crystal	system	method	remark	result
model 2 of the a-SiO₂/a-InGaZnO₄ interface with a nearby O vacancy and added H	distance from interface 1 into the amorphous InGaZnO₄: 6.6 Å	TASK	one site in one model; one charge is only metastable; the passivant doesn't stay bonded at the defect; includes a wider rearrangement of the stack; its depth differs with its charge; the same calculation in HSE06 missed its lab check	thermodynamic charge-state transition energy (+3/+2) measured from the valence band top of amorphous InGaZnO₄ 3.48 eV
Si on Hf's site near the interface of amorphous HfO2 on amorphous InGaZnO4	2.5 Å into the amorphous HfO2 from interface 2, at a site bonded to 6 O	HISS	one site in one model; includes a wider rearrangement of the stack; the same calculation in HSE06 missed its lab check	thermodynamic charge-state transition energy (+2/0) measured from the valence band top of amorphous InGaZnO₄ 1.93 eV
V_O with added N near the a-Al₂O₃/a-InGaZnO₄ interface	distance from interface 2 into the amorphous InGaZnO₄: 1.6 Å	HISS	one site in one model; a metastable level in HSE06; includes a wider rearrangement of the stack; the same calculation in HSE06 missed its lab check	thermodynamic charge-state transition energy (+2/+1) measured from the valence band top of amorphous InGaZnO₄ 2.07 eV